First-principles data

## CaYAsS (R3m, no. 160)
r²SCAN results
G: 46.7 GPa
Young's modulus: 113 GPa
Poisson's ratio ν: 0.21
ρ: 4.04 g/cc
modulus of hydrostatic compression: 66.1 GPa
universal elastic anisotropy index: 0.16

## Mg4VPt5 (P4/mmm)
r²SCAN results
electron occupation of the 3d subshell per vanadium atom: 3.8
vanadium 3d band centre (filled states only, Fermi level at zero): -1.95 eV
electron occupation of the 5d subshell per platinum atom: 9.3
platinum 5d band centre (filled states only, Fermi level at zero): -3.49 eV

## CuCrO3 (P-1)
r2SCAN+U results
⟨q_Bader⟩(Cu): 1.21 e
⟨q_Bader⟩(Cr): 2.05 e
⟨q_Bader⟩(O): -1.09 e

## (NH₄)₂Cd₃(SO₄)₃(OH)₂·2H₂O (Cmc2₁, no. 36)
r2SCAN+rVV10 results
formation energy relative to the convex hull: 1 meV/atom
cohesive energy: 3.86 eV per atom
ρ: 3.33 g/cc

## GdYBiO₂ (I4mm, no. 107)
r²SCAN results
density of states at the Fermi level with spin-orbit coupling: 0.13 per eV per atom

## LuBiSe3 (R3m)
HSE results
theoretical smallest valence-to-conduction band separation at the same k-point: 1.55 eV
theoretical band gap with SOC: 0.66 eV
theoretical SOC-corrected minimum direct gap: 0.66 eV

## Fe₂RuSi (Pmmm, no. 47)
r²SCAN results
mean imaginary dielectric constant ε₂ due to interband transitions at wavelengths of 800 to 2500 nm: 33

## ordered RuSb₁.₅As₀.₅ (Pm, no. 6)
r²SCAN results
Ru–As nearest-neighbor distance: 2.51 Å
Ru–Sb nearest-neighbor distance: 2.61 Å

## Sc2NiAs2 (P63mc)
r²SCAN results
imaginary part of the dielectric constant due to interband transitions at 3 eV: 13
imaginary part of the dielectric constant due to interband transitions at 5 eV: 9.7

## Mg₆PdSn (P4/mmm, no. 123)
r²SCAN results
unscreened Drude plasma energy: 6.04 eV
minimum Drude plasma frequency over polarization directions: 5.81 eV
position of the lowest plasmon resonance: 12.83 eV
negative of the ratio of the real to the imaginary part of the permittivity at 633 nm: 0.91
solar absorptivity of the opaque material: 25 %
T_lum (film thickness 10 nm): 20 %

## AgAu₂InTe₄ (I4̄2m, no. 121)
r2SCAN+rVV10 results
11 component of the elastic stiffness tensor in Voigt notation: 58.0 GPa
12 component of the elastic stiffness tensor in Voigt notation: 53.0 GPa
13 component of the elastic stiffness tensor in Voigt notation: 52.9 GPa
33 component of the elastic stiffness tensor in Voigt notation: 64.6 GPa
44 component of the elastic stiffness tensor in Voigt notation: 12.9 GPa
66 component of the elastic stiffness tensor in Voigt notation: 11.3 GPa

## Ca₃AgIn₃Si₂ (P6̄2m, no. 189)
r²SCAN results
reflectivity at 450 nm: 55 %
reflectivity at 550 nm: 63 %
reflectivity at 633 nm: 57 %
reflectivity at 650 nm: 54 %